crystal; space group; functional; real permittivity ε′ at 633 nm; imaginary relative permittivity (2nk) at 633 nm
YPdAs; P63mc, hexagonal; DFT (r2SCAN); 10; 29
BaC6; P63/mmc, hexagonal; DFT (r2SCAN); -5.6; 1.9
Ca4Ir7As6; Im-3m, cubic; DFT (r2SCAN); 4.3; 19
K2Tl2Te2S; C2/m, monoclinic; r2SCAN+rVV10; 4.7; 3.3
Sc4In; I4/mmm, tetragonal; DFT (r2SCAN); 1.8; 14
TiV2Co; Immm, orthorhombic; DFT (r2SCAN); 1.7; 31
ScHfNiCu; F-43m; DFT (r2SCAN); 0.51; 8.8
BaSrAgGe3; Fmmm; DFT (r2SCAN); 8.6; 16
ordered BaIn0.5Al3.5; P-4m2, tetragonal; DFT (r2SCAN); 3.1; 33
MgCoZn2; I4/mmm, tetragonal; DFT (r2SCAN); 8.5; 27
La3Ga4Si2; C2/m; DFT (r2SCAN); -2.4; 18
Sc2Pt4AlSi3; P-4m2, tetragonal; DFT (r2SCAN); 0.89; 15